Computed values

r2SCAN+rVV10 shifted to the HSE06 gap gives Cs2TcCl5F (I4mm) a long-wavelength refractive index of 1.80, a high-frequency relative permittivity of 3.24, an index of refraction at 589 nm of 1.84, a long-wavelength birefringence of 0.074, an optical anisotropy Δn (589 nm) of 0.091 and a V-number of 23. r2SCAN+U shifted to the HSE06 gap gives UK2Cl6 (P-1) a long-wavelength refractive index of 1.65, a high-frequency relative permittivity of 2.72, an index of refraction at 589 nm of 1.68, a long-wavelength birefringence of 0.036, an optical anisotropy Δn (589 nm) of 0.039 and a V-number of 35. DFT-r2SCAN predicts that In4Au2Y3 (C2/m) has a PDOS(EF) of yttrium 4d orbitals per eV per atom of Y of 0.81, a PDOS(EF) of gold 5d orbitals per eV per atom of Au of 0.082, a PDOS(EF) of indium 5s orbitals per eV per atom of In of 0.026 and a PDOS(EF) of indium 5p orbitals per eV per atom of In of 0.20. DFT-r2SCAN gives ZrHfMg2 (P4mm) a reflectance at 450 nm of 62 %, a reflectance at 550 nm of 63 %, a reflectance at 633 nm of 63 % and a reflectance at 650 nm of 63 %. DFT-r2SCAN gives CaLaY4 (C2/m) a maximum spin moment within an atomic sphere of 0.24 μ_B. DFT-HSE06 gives Hf2AgNa3Se6 (C2/m) a theoretical minimum direct band gap of 2.04 eV, a theoretical band gap with SOC of 2.02 eV and a theoretical direct gap Eg,dir with spin-orbit coupling included of 2.02 eV. DFT-r2SCAN gives InPdRhZr (F-43m) an average net Bader charge per Zr atom of 1.71 e, an average net Bader charge per Rh atom of -1.16 e, an average net Bader charge per Pd atom of -0.92 e and an average net Bader charge per In atom of 0.36 e. r2SCAN+rVV10 gives PrKS2 (R-3m) (remark: 4f levels left out) a hydrostatic pressure coefficient of the energy gap of -43.9 meV/GPa, a theoretical band gap volume deformation potential of 1.91 eV, a theoretical volume deformation potential of the minimum direct band gap of 2.07 eV and a bulk modulus (K) of 43.6 GPa. r2SCAN+rVV10 gives HoLaH2I4 (P-6m2) a me* of 2.20 m_0. r2SCAN with spin–orbit coupling gives Ru2CrSb (Fm-3m) a magnetocrystalline anisotropy energy per unit volume of 2.02 MJ/m³ and a magnetocrystalline anisotropy energy of 0.76 meV per magnetic atom. DFT-r2SCAN predicts that MgCa2GeN (P4/mmm) has a second-order elastic constant C11 of 124 GPa, a second-order elastic constant C12 of 17.7 GPa, a second-order elastic constant C13 of 44.2 GPa, a second-order elastic constant C33 of 150 GPa, a second-order elastic constant C44 of 64.9 GPa and a second-order elastic constant C66 of 37.7 GPa. DFT-r2SCAN gives RhFe4V (F-43m) a 3d-projected electron count per V site in the occupied bands of 3.8, a V 3d-band center vs. EF (occupied states) of -1.86 eV, a 3d-projected electron count per Fe site in the occupied bands of 6.7, a Fe 3d-band center vs. EF (occupied states) of -2.61 eV, a 4d-projected electron count per Rh site in the occupied bands of 8.4 and a Rh 4d-band center vs. EF (occupied states) of -2.57 eV. DFT-r2SCAN gives Sn2Ca4N (I4_1/amd) a N(EF) with SOC of 0.49 per eV per atom. DFT-r2SCAN predicts that Al3Ni2Ti (P4/mmm) has an average atomic basin volume of titanium from Bader analysis of 13.0 Å³, an average atomic basin volume of nickel from Bader analysis of 18.4 Å³ and an average atomic basin volume of aluminum from Bader analysis of 9.7 Å³. DFT-r2SCAN gives NbVMnNi9 (R3m) a total magnetic moment per atom of 0.43 Bohr magnetons per atom. r2SCAN+rVV10 predicts that the 119Sn Mössbauer parameters of SnBaAs2 (I-42d) has a Sn isomer shift relative to CaSnO3 or SnO2 of 1.71 mm/s, a Mössbauer quadrupole splitting of tin of -0.81 mm/s, an electric field gradient (EFG) Vzz at tin nuclei of 9.81 ×10²¹ V/m² and a η of the EFG at Sn of 0.00. DFT-r2SCAN predicts that Au12Ag3Ti (P4/mmm) has an average atomic basin volume of titanium from Bader analysis of 10.2 Å³, an average atomic basin volume of silver from Bader analysis of 15.3 Å³ and an average atomic basin volume of gold from Bader analysis of 18.5 Å³. DFT-r2SCAN predicts that In3AuBa3Ge2 (P-62m) has an interband contribution to ε2 at 3 eV of 10 and an interband contribution to ε2 at 5 eV of 4.8. DFT-r2SCAN predicts that A-site-ordered perovskite Fe4Cu3ErO12 has an AFM transition temperature TN with 4f local moments omitted of 611 K, a TMF (4f moments excluded) of 848 K, a Curie–Weiss temperature excluding 4f moments of -888 K, a bandwidth of the spin-wave dispersion of 101 meV and a maximum magnon propagation speed of 31 km s⁻¹. DFT-r2SCAN predicts that Al10Sr7 (R-3m) has an interband contribution to ε2 at 0.5 eV of 51, an interband contribution to ε2 at 0.75 eV of 40, an interband contribution to ε2 at 1 eV of 36, an interband contribution to ε2 at 1.25 eV of 27, an interband contribution to ε2 at 1.5 eV of 21 and an interband contribution to ε2 at 2 eV of 20. DFT-r2SCAN gives Ir4MnSc3 (P4/mmm) a volume of 16.0 Å³ per atom. r2SCAN+rVV10 gives BaRhBi3 (I4mm) a second-order elastic constant C11 of 94.3 GPa, a second-order elastic constant C12 of 47.3 GPa, a second-order elastic constant C13 of 52.9 GPa, a second-order elastic constant C33 of 71.3 GPa, a second-order elastic constant C44 of 11.3 GPa and a second-order elastic constant C66 of 22.0 GPa. DFT-r2SCAN predicts that TiMn2Ga4 (I4/mmm) has a ratio of absorption cross-section to particle volume for a small sphere suspended in water at wavelengths of 400 to 700 nm of 12 μm²/μm³ and a ratio of absorption cross-section to particle volume for a small sphere suspended in water at wavelengths of 700 to 1350 nm of 5.6 μm²/μm³. DFT-r2SCAN gives Ga5Ag7 (C2/m) a real part of the dielectric function at 633 nm of -19 and a dielectric loss factor ε″ at 633 nm wavelength of 20.